{"formula": "Sr₂Zn₇Al", "sg": "P4̄m2", "xc": "DFT-LDA", "average DOS within approximately ±0.4 eV of the Fermi level [states/eV per atom]": 0.464}
{"formula": "Ta₂TiPt₂Se₁₀", "sg": "P1", "case": "neutral Se interstitial (Seᵢ), supercell size: 30 atoms", "xc": "DFT-LDA", "average DOS within approximately ±0.4 eV of the Fermi level [states/eV per atom]": 0.345}
{"formula": "Hf₈CN₅", "sg": "P1", "case": "P atom occupying a N lattice site (PN) (site 4 of 5), on 1 of 10 sublattice sites", "xc": "DFT (r2SCAN)", "average DOS within approximately ±0.4 eV of the Fermi level [states/eV per atom]": 0.453}
{"formula": "Mo₃Ir", "sg": "Pm3̄n", "case": "Bi atom occupying a Mo lattice site (BiMo), on 1 of 24 sublattice sites", "xc": "DFT (r2SCAN)", "average DOS within approximately ±0.4 eV of the Fermi level [states/eV per atom]": 0.986}
{"formula": "VMo₂NbSe₈", "sg": "P6̄m2", "case": "Cl atom occupying a Se lattice site (Cl(Se)) (site 4 of 4), on 1 of 24 sublattice sites", "xc": "DFT (r2SCAN)", "remark": "doubtful: a missing or small moment may come from starting with too little spin, or none", "average DOS within approximately ±0.4 eV of the Fermi level [states/eV per atom]": 0.257, "electron spin polarization in an energy window around E_F [%]": -1.49, "net μ_spin per cell [μB]": 3.006}
{"formula": "Zr₆AuSn", "sg": "Pm3̄", "xc": "MS-PBEl", "average DOS within approximately ±0.4 eV of the Fermi level [states/eV per atom]": 0.837}
{"formula": "ScZr₃O", "sg": "R3̄m", "case": "Hf atom occupying a Zr lattice site (HfZr), on 1 of 21 sublattice sites", "xc": "DFT (r2SCAN)", "average DOS within approximately ±0.4 eV of the Fermi level [states/eV per atom]": 0.900}
{"formula": "Y₆CoSn₂", "sg": "P31m", "case": "neutral Sn vacancy (VSn), supercell size: 27 atoms", "xc": "HISS", "average DOS within approximately ±0.4 eV of the Fermi level [states/eV per atom]": 0.872}
{"formula": "VIr₂Te₃Se₃", "sg": "Cm", "xc": "N12", "average DOS within approximately ±0.4 eV of the Fermi level [states/eV per atom]": 0.553, "electron spin polarization in an energy window around E_F [%]": 26.45, "largest on-site spin moment [μB]": 1.309}
{"formula": "Zr2CuTe4", "sg": "I41/amd", "case": "Li substituting for Cu, 1 in 4", "xc": "HSEsol", "average DOS within approximately ±0.4 eV of the Fermi level [states/eV per atom]": 0.408}
{"formula": "Cr3WMo2C6", "sg": "P3m1", "xc": "DFT (PBEsol)", "average DOS within approximately ±0.4 eV of the Fermi level [states/eV per atom]": 0.295, "Voigt–Reuss–Hill shear modulus [GPa]": 256.5, "VRH Young's modulus [GPa]": 625.0, "elastic stiffness constant C11 [GPa]": 645.3, "elastic stiffness constant C12 [GPa]": 209.5, "elastic stiffness constant C13 [GPa]": 193.4}
{"formula": "PtPd2Te6", "sg": "P-3m1", "case": "Br substituting for Te (site 2 of 3), 1 in 24", "xc": "DFT (PBEsol)", "average DOS within approximately ±0.4 eV of the Fermi level [states/eV per atom]": 0.454}
{"formula": "Fe₂Ru₃Co₄Ni", "sg": "Pm", "xc": "PBEsol+SOC", "average DOS within approximately ±0.4 eV of the Fermi level [states/eV per atom]": 1.321, "largest on-site spin moment [μB]": 2.428, "maximum absolute local orbital moment [μB]": 0.052}
{"formula": "B₅N₄As", "sg": "Imm2", "case": "Si atom occupying a B lattice site (SiB) (next to 4 N), on 1 of 25 sublattice sites", "xc": "DFT (PBEsol)", "remark": "doubtful: the cell isn't fully relaxed", "average DOS within approximately ±0.4 eV of the Fermi level [states/eV per atom]": 0.051}
{"formula": "Y₃Ag₃Al₈", "sg": "C2/m", "case": "Si atom occupying an Al lattice site (SiAl) (5-fold site), on 1 of 16 sublattice sites", "xc": "DFT (PBEsol)", "average DOS within approximately ±0.4 eV of the Fermi level [states/eV per atom]": 0.375}
{"formula": "TaMoN", "sg": "P4/nmm", "case": "Cr atom occupying a Mo lattice site (CrMo), on 1 of 8 sublattice sites", "xc": "HLE17", "average DOS within approximately ±0.4 eV of the Fermi level [states/eV per atom]": 0.337}